formula & symmetry & case & functional & result \\
\hline
BaMnP2O7 & P-1 & neutral P vacancy (site 1 of 2), 44-atom cell & DD-PBE0 & theoretical largest energy gap near the Fermi level 3.836 eV; theoretical HOMO-LUMO gap 3.836 eV; total spin moment m_s of the cell 15 μ_B; maximum local spin moment 3.518 μ_B \\
rhombohedral KNbO3 & R3m & Pb substituting for K, 1 in 7 & HSE & theoretical largest energy gap near the Fermi level 2.994 eV; theoretical HOMO-LUMO gap 0.000 eV \\